HSE06+BSE run on MgLi2SiS4 (I-42m, #121) finished: Eb^exc of the direct-exciton ground state = 0.733 eV, reflectivity at 589 nm = 14.16 %, n at 589 nm = 2.207
PBEsol run on WRu4NiAl2 (R-3m, #166) finished: E_f = -0.31 eV atom⁻¹
HSE06 run on Mn2Te (Cmcm, #63) (remark: not the ground state) finished: density of states within about 0.2 eV of the Fermi energy = 0.432 states/eV per atom, spin polarization near the Fermi level = -11.23 %, highest spin moment of any atom = 3.789 Bohr magnetons
PBEsol run on ordered Sn0.2Ge0.8O (C2/m, #12) finished: O-site bond length averaged over the 6 nearest neighbours = 2.342 Å
HSE06 run on PbGe2S3 (P2_1/m, #11), lattice parameters set to PbGe2Se3 values finished: theoretical minimum direct band gap = 0.852 eV
HSE06 run on Na6Si2O7 (C2/m, #12) finished: theoretical energy band gap = 4.15 eV
mBEEF run on Ti5Rh3 (Im-3m, #229) finished: E_f = -0.70 eV atom⁻¹
HSE12 run on BaAgCuAs2 (P4/nmm, #129) finished: theoretical energy band gap = 0.00 eV
PBEsol run on Co2RhNi2Al5 (Amm2), -0.5% biaxial strain in the (010) plane finished: volume = 11.8 Å3/atom
r2SCAN run on MnIr2Al3 (P4/mmm, #123), biaxial ε∥ = -3.6%, (110) plane (remark: doubtful) finished: volume = 12.9 Å3/atom
SCAN run on Na2BeGeSb2 (P3m1, #156) finished: mh* (harmonic average over directions) = 0.162 m0
mBEEF run on Ba2FeTaO6 (P4/mmm), P4/mmm order with 33% unlike pairs finished: density of states within about 0.4 eV of the Fermi energy = 0.137 states/eV per atom, spin polarization near the Fermi level = -65.53 %, highest spin moment of any atom = 4.022 Bohr magnetons
PBEsol run on ordered PbMg0.5Zn0.5Se2 (Pmmm, #47) finished: volume = 24.4 Å3/atom
HSE06 run on KNaTlPO4 (I-4, #82) finished: volume = 16.3 Å3/atom
HSE06 run on Rh2NiAg3 (C2/m, #12) finished: theoretical energy band gap = 0.00 eV
revPBE0 run on RbYIn2Br6 (R3), -1.6% biaxial strain in the (10-10) plane finished: theoretical energy band gap = 4.87 eV
PBEsol run on Sc2Se2Te (Immm, #71), biaxial ε∥ = -0.5%, (001) plane finished: volume = 25.6 Å3/atom
PBEsol run on SrCa3Cu4 (P3m1), -2% uniaxial strain along [1-100] finished: density of states within about 0.2 eV of the Fermi energy = 0.552 states/eV per atom, strain energy = 1.988 meV atom⁻¹, σ (uniaxial, tension positive) = -1.125 GPa
MACE-MPA-0 (machine-learned potential) run on BaGe4O9 (P321, #150), biaxial ε∥ = -0.8%, (11-20) plane finished: strain energy = 0.893 meV atom⁻¹, mean in-plane stress σ∥ (positive = tensile) = -1.301 GPa
r2SCAN run on Li7Mg5Ni4Ag2 (Cm) finished: lattice constant a = 17.85 Å, unit-cell edge length b = 4.410 Å, c-axis lattice parameter = 7.508 Å, density = 3.804 g/cm3, mean distance to the closest neighbouring atom = 2.607 Å, lattice parameter β (conventional cell) = 113.6 deg
LAK run on NbNi (P4/mmm) finished: E_f = -0.05 eV atom⁻¹; vs measured: NbNi (phase not stated): formation enthalpy -45.2 kJ/mol
HSE06 run on CaK2Se2 (P-3m1, #164), biaxial ε∥ = +1.6%, (10-10) plane finished: theoretical minimum direct band gap = 2.948 eV, strain energy = 1.632 meV atom⁻¹, mean in-plane stress σ∥ (positive = tensile) = 0.485 GPa
r2SCAN-L run on NiZn7 (Fm-3m, #225) finished: theoretical energy band gap = 0.00 eV
HSE06 run on Cd2Sn5S7 (R3m, #160) finished: theoretical energy band gap = 0.34 eV